[r²SCAN] CdCa₃ [Pnma, orthorhombic], no spin: density = 2.64 g cm⁻³, atomization energy per atom = 2.02 eV/atom, density of states at the Fermi level = 0.955 per eV per atom
[G₀W₀@r2SCAN (with r2SCAN's spin-orbit coupling added)] cristobalite-type BAsO₄ [I-4, tetragonal]: minimum vertical band gap from one-shot GW with spin-orbit coupling = 8.71 eV, calculated energy of the minimum direct gap above Eg in G₀W₀ with SO coupling = 0.44 eV
[r²SCAN] Hf₃GaN₂ [P6₃/mmc, hexagonal]: formation energy per atom = -1.43 eV/atom
[PBEsol+DMFT at 600 K with a fixed double counting, paramagnetic] Sr2CoN2 [I4/mmm]: energy gap from paramagnetic DMFT = 0.4 eV, largest DMFT instantaneous on-site magnetic moment (z component) = 2.31 μB, largest persistent on-site moment along one axis in the paramagnetic DMFT solution = 2.17 μB